At the DFT-HSE06 level, V_O + S near the interface of o-Hf0.5Zr0.5O2(100) on amorphous SiO2 (0.3 Å into the orthorhombic Hf0.5Zr0.5O2 from interface 1) (remark: one site in one model; the defect moves or rebonds away from this site; its depth differs with its charge) shows a net spin moment (charge state +4) of 0.00 μB, a length of the S atom's shortest bond, to O (charge state +4) of 1.553 Å and an intrinsic atomic orbital (IAO) charge of the S atom (charge state +4) of 0.94 e.
According to ωB97X-D3(BJ), the gas-phase oxygen transfer NbCp(CO)3 + N2O → NbOCp(CO)3 + N2 has a Nb-O distance (new bond in the first product) of 1.74 Å, a Nb-O Mayer bond order (new bond in the first product) of 1.98 and a Hirshfeld charge on the Nb in the first product of 0.49 e.
According to PBEsol on r2SCAN geometries, the Y_Al defect in copper dialuminide (CuAl2) (I4/mcm) (rich limits set by the pure elements or spontaneous vacancies, ignoring other compounds) (remark: not checked against measurements) has a solution energy (Cu-rich, Y from bulk Y) of -0.79 eV and a solution energy (Al-rich, Y from bulk Y) of -0.53 eV.
According to DFT-PBEsol, interphase-boundary diffusion of Ru along coincidence-matched Rh(111)/Ta-terminated WC-prototype TaN(0001) (matched at 16:13 surface cells, rotated by 13.9°, TaN strained by 1.5% and 1.5%) (remark: the same calculation in r2SCAN missed its lab check; an idealized interface) has an energy of the substitutional Ru above the most stable state of Ru there of 0.00 eV and an energy of the pair of substitutional Ru and a vacancy on Rh sites above the most stable state of Ru there of 1.42 eV.